- clean Ge(001)-2×1, reaction SiH3CH3(g) → SiH2CH3* + H* (dissociative adsorption) at neighbouring atoms of two dimers in one row (bare Ge and bare Ge), 2.56 nm² cell: transition-state theory on RPBE//r2SCAN+rVV10 (remark: r2SCAN+rVV10 missed its lab check on barriers) log₁₀ of the rate of crossing the barrier from the gas, per free site, in s⁻¹, at p = 1 Torr and T = 300 °C -5.0, log₁₀ of the rate of crossing the barrier from the gas, per free site, in s⁻¹, at p = 1 Torr and T = 400 °C -3.9, log₁₀ of the rate of crossing the barrier from the gas, per free site, in s⁻¹, at p = 1 Torr and T = 500 °C -3.1
- otherwise H-covered Si(110), reaction SiHCl3(g) → SiCl3* + H* (dissociative adsorption) at two bonded surface atoms (bare Si and bare Si), 1.25 nm² cell: transition-state theory on HSE06-D3(BJ)//r2SCAN+rVV10 (remark: r2SCAN+rVV10 missed its lab check on barriers) log₁₀ of the rate of crossing the barrier from the gas, per free site, in s⁻¹, at p = 1 Torr and T = 400 °C 0.5, log₁₀ of the rate of crossing the barrier from the gas, per free site, in s⁻¹, at p = 1 Torr and T = 600 °C 0.7, log₁₀ of the rate of crossing the barrier from the gas, per free site, in s⁻¹, at p = 1 Torr and T = 800 °C 0.8, log₁₀ of the rate of crossing the barrier from the gas, per free site, in s⁻¹, at p = 1 Torr and T = 1000 °C 1.0, base-10 logarithm of the rate constant (s⁻¹) at 400 °C, with the adsorbed state as the initial state 7.6, base-10 logarithm of the rate constant (s⁻¹) at 600 °C, with the adsorbed state as the initial state 8.5
- α-cristobalite SiO$_2$(101) with 4.9 Q3 silanols per nm², etch step H(g) → H (on its neighbour O), with none of the surface's bonds parted (the first reaction of H• near the Si-O back bond of (*O)2(*S)SiF; S in place of one of the site's O neighbours), periodic surface cell, 1.63 nm² in area: transition-state theory on RPBE//r2SCAN+rVV10 (remark: r2SCAN+rVV10 missed its lab check on barriers; another bond may react more easily; semilocal DFT tends to lower or remove radicals' barriers) log10 of the rate per vacant site in s⁻¹ for barrier crossing from the gas phase, 1 Torr and 25 °C -21.0, log10 of the rate per vacant site in s⁻¹ for barrier crossing from the gas phase, 1 Torr and 250 °C -9.8, log10 of the rate per vacant site in s⁻¹ for barrier crossing from the gas phase, 1 Torr and 600 °C -3.9
- clean Si(001)-2×1 whose outermost atomic layer is Ge, reaction SiH3CH3(g) → SiH2CH3* + H* (dissociative adsorption) at the two atoms of one dimer (bare Ge and bare Ge), slab model with a 2.36 nm² lateral cell: transition-state theory on r2SCAN+rVV10 (remark: this method missed its lab check on barriers) log₁₀ of the rate of crossing the barrier from the gas, per free site, in s⁻¹, at p = 1 Torr and T = 400 °C 1.1, log₁₀ of the rate of crossing the barrier from the gas, per free site, in s⁻¹, at p = 1 Torr and T = 600 °C 1.4, log₁₀ of the rate of crossing the barrier from the gas, per free site, in s⁻¹, at p = 1 Torr and T = 800 °C 1.6, log₁₀ of the rate of crossing the barrier from the gas, per free site, in s⁻¹, at p = 1 Torr and T = 1000 °C 1.8, base-10 logarithm of the rate constant (s⁻¹) at 400 °C, with the adsorbed state as the initial state 8.0, base-10 logarithm of the rate constant (s⁻¹) at 600 °C, with the adsorbed state as the initial state 9.0
- chlorine-terminated Si(001)-2×1 surface with one carbon atom just beneath the reaction site, reaction H(g) + Cl* → HCl(g) (abstraction by a radical) at a surface Si atom, slab model with a 2.36 nm² lateral cell: transition-state theory on RPBE//r2SCAN+rVV10 (remark: r2SCAN+rVV10 missed its lab check on barriers) log₁₀ of the rate of crossing the barrier from the gas, per free site, in s⁻¹, at p = 1 Torr and T = 400 °C 3.5, log₁₀ of the rate of crossing the barrier from the gas, per free site, in s⁻¹, at p = 1 Torr and T = 600 °C 4.1, log₁₀ of the rate of crossing the barrier from the gas, per free site, in s⁻¹, at p = 1 Torr and T = 800 °C 4.4, log₁₀ of the rate of crossing the barrier from the gas, per free site, in s⁻¹, at p = 1 Torr and T = 1000 °C 4.7
- hydroxylated monoclinic HfO$_2$($\bar{1}$11) with 2.3 terminal and 2.3 bridging OH/nm², reaction O-Hf(NMe2)3* + H2O → O-Hf(NMe2)2(OH)* + HNMe2 (co-reactant's ligand exchange; following O-H* + Hf(NMe2)4 → O-Hf(NMe2)3* + HNMe2; the grafted Hf is bonded to two O of the surface), slab model with a 1.31 nm² lateral cell: transition-state theory on ωB97M-V//r2SCAN+rVV10 (remark: r2SCAN+rVV10 missed its lab check on barriers; the barrier may be largely the molecule's release from another site) log₁₀ of the rate of crossing the barrier from the gas, per free site, in s⁻¹, at p = 1 Torr and T = 300 °C 0.1, log₁₀ of the rate of crossing the barrier from the gas, per free site, in s⁻¹, at p = 1 Torr and T = 400 °C 0.4, base-10 logarithm of the rate constant (s⁻¹) at 100 °C, with the adsorbed state as the initial state -6.7, base-10 logarithm of the rate constant (s⁻¹) at 200 °C, with the adsorbed state as the initial state -2.5, base-10 logarithm of the rate constant (s⁻¹) at 300 °C, with the adsorbed state as the initial state 0.2, base-10 logarithm of the rate constant (s⁻¹) at 400 °C, with the adsorbed state as the initial state 2.1
- β-Si3N4(0001) with 6.0 NH2 and 6.0 NH per nm², etch step (*N)2(*NH)Si(SH) + HF(g) → (*N)2(*NH)SiF + H2S(g) (HF replacing SH), 1.50 nm² cell: transition-state theory on RPBE//r2SCAN+rVV10 (remark: r2SCAN+rVV10 missed its lab check on barriers) base-10 logarithm of the reaction rate in s⁻¹ per unoccupied site, starting from the gaseous reactant at 1 Torr and 25 °C -27.1, base-10 logarithm of the reaction rate in s⁻¹ per unoccupied site, starting from the gaseous reactant at 1 Torr and 250 °C -14.4, base-10 logarithm of the reaction rate in s⁻¹ per unoccupied site, starting from the gaseous reactant at 1 Torr and 600 °C -7.6, log10 of the forward rate constant (s⁻¹) at 25 °C, starting from the adsorbed reactant -20.8, log10 of the forward rate constant (s⁻¹) at 250 °C, starting from the adsorbed reactant -6.7
- clean GaN(0001)-2×2 with Ga adatoms, reaction H2O(g) → OH* + H* (dissociative adsorption; OH goes to the Ga rest atom and H to the Ga adatom) at an adatom and the nearest rest atom (bare Ga and bare Ga), 1.05 nm² cell: transition-state theory on RPBE//r2SCAN+rVV10 (remark: r2SCAN+rVV10 missed its lab check on barriers) log₁₀ of the rate of crossing the barrier from the gas, per free site, in s⁻¹, at p = 1 Torr and T = 900 °C 2.5, log₁₀ of the rate of crossing the barrier from the gas, per free site, in s⁻¹, at p = 1 Torr and T = 1100 °C 2.6, base-10 logarithm of the rate constant (s⁻¹) at 700 °C, with the adsorbed state as the initial state 10.1, base-10 logarithm of the rate constant (s⁻¹) at 900 °C, with the adsorbed state as the initial state 10.6, base-10 logarithm of the rate constant (s⁻¹) at 1100 °C, with the adsorbed state as the initial state 11.0